With r²SCAN+rVV10//rev-vdW-DF2, we obtain for CHC adsorbed on Mo(321) (remark: the same calculation in rev-vdW-DF2 missed its lab check) a formation energy (against CH4(g) and H2(g)) of 1.26 eV. Calculations on amorphous indium gallium oxide (In:Ga = 1:5) with self-trapped holes forming a peroxide defect of charge +2 (on atoms up to a few Å from an O site at the VB top, whose original bonds to Ga measured 1.84, 1.89 and 1.95 Å, Fermi level at the CB bottom, compared with the defect-free film) with HSE06 (remark: a learned potential made the glass; not checked against measurements, and a related check on crystals missed; one site in one model) yield a formation energy (charge +2) of 4.00 eV. With rev-vdW-DF2, we obtain for H adatom on Ru(0001) precovered with 2.0 CN per nm² (supercell area of 1.02 nm²) (remark: this method missed its lab check on clean surfaces) a formation energy (against H2(g)) of -0.58 eV and a change in adsorption energy from the clean surface (positive if weaker) of 0.04 eV. Calculations on CH3C(CH)NC adsorbed on Co/Si-terminated CoSi(100) with r²SCAN+rVV10//rev-vdW-DF2 (remark: the same calculation in rev-vdW-DF2 missed its lab check; the slab's lower magnetic state isn't used) yield a formation energy (against CH4(g), NH3(g) and H2(g)) of 5.26 eV.